| Formula | Symmetry | Case | lab value | Theory | Remark | Electron affinity [eV] |
|---|---|---|---|---|---|---|
| ZrPtSSe3 | Cm, no. 8 | 2D form, layer count 2 | - | LDA+SOC | doubtful | 5.01 |
| InGaPSb | P3m1, no. 156 | (11-20) surface, 8.4 Å thick | - | r2SCAN | - | 3.86 |
| HfSn2PtSe8 | Cm | sheet, 2 layers | - | HLE17 | - | 6.31 |
| LiCaAs | - | thin (001)-oriented layer, ca. 8 Å thick | - | HISS | - | 1.66 |
| CaTlTeI | - | 2D form | - | PBEsol+D3(BJ) | doubtful | 3.62 |
| ZnSeF | C2, no. 5 | (1 0 0) surface, 13.6 Å thick | - | r²SCAN+D3(BJ)-ATM | - | 4.28 |
| Ga3AlP3Sb | R3m, no. 160 | (11-20) surface, 7.9 Å thick | - | HSE06 | - | 3.90 |
| RbPtO6I | P312, no. 149 | (11-20) surface, 7.8 Å thick | - | PBEsol | - | 5.72 |
| SbTeCl | - | neutral Sb monovacancy in a sheet, periodic cell with 36 atoms | - | LDA | doubtful | 5.35 |
| ZnInAsSe | R3m, no. 160 | (11-20) surface, 8.3 Å thick | - | PBEsol | - | 4.02 |
| InAl3N2P2 | P3m1 | (11-20) surface, 3.5 Å film | - | PBEsol | - | 3.82 |
| CsICl6 | R-3m, no. 166 | (11-20) surface, 15.0 Å thick | - | LDA | - | 5.73 |
| WMoSSe3 | P2_1/m, no. 11 | 2D form, 1L | - | LDA | doubtful | 3.96 |
| Zn3SSeTe | Imm2, no. 44 | (1 0 0) surface, 8.1 Å thick | - | HSE06 | - | 3.39 |
| InGa3N4 | I-42m, no. 121 | (1 0 0) surface, 9.3 Å thick | - | r²SCAN+rVV10 | - | 3.90 |
| HgZnSe2 | I-42d, no. 122 | (1 1 0) surface, 8.3 Å thick | - | LDA | - | 4.74 |
| Ge3SeTe2 | P3m1, no. 156 | (11-20) surface, 10.2 Å thick | - | HSE06 | - | 4.03 |
| Al2B3P4As | R3m, no. 160 | (11-20) surface, 6.9 Å thick | - | r²SCAN+D4 | - | 4.56 |
| LiGaSi2O6 clinopyroxene | C2/c, no. 15 | (0 0 1) surface, 5.0 Å thick | - | HISS | - | 3.45 |
| W2S3Te | - | Se atom occupying a S lattice site (site 2 of 3) in a sheet, 4.17% Se doping | - | HISS | doubtful | 4.21 |
| ScSe2 | P-1, no. 2 | 2D form, layer count 3 | - | r2SCAN | - | 4.68 |
| Zr3TiS8 | - | neutral S vacancy (next to 1 Ti and 2 Zr) in a sheet, 36-atom cell | - | r2SCAN | - | 5.26 |
| CsVCl6 | C2/m, no. 12 | (0 1 0) surface, 13.8 Å thick | - | HSE03 | - | 6.08 |
| HfZr2S3Se3 | Cm | sheet, 1 layer | - | TASK | doubtful | 4.71 |
| LiSnS2 | R-3m, no. 166 | (10-10) surface, 4.3 Å thick | - | r²SCAN+D3(BJ)-ATM | doubtful: a label or description may not fit the structure that was computed | 4.51 |
| alpha-Rb2Te | - | (0 1 0) surface, 8.2 Å thick | Rb2Te (phase not stated): electron affinity 0.5 eV | vdW-DF3-opt2 | - | 2.36 |
| MgCd4Se2Te3 | R3m, no. 160 | (11-20) surface, 8.9 Å thick | - | LDA | - | 4.05 |
| PbSnSTe | P21/m | (010) surface, 4.3 Å film | - | LAK | - | 3.33 |
| Na4LiI5 | Immm, no. 71 | (0 1 0) surface, 12.7 Å thick | - | PBEsol | - | 2.16 |
| Cs2RuCl6 | Fm-3m, no. 225 | (1 1 0) surface, 14.3 Å thick | - | HISS | - | 5.21 |
| Sr2CuGe2O7 | P-42_1m, no. 113 | (1 0 0) surface, 12.4 Å thick | - | PBEsol | - | 4.31 |
| CuV2F12 | P-1, no. 2 | 2D form, 1L | - | r²SCAN+D3(BJ)-ATM | - | 7.05 |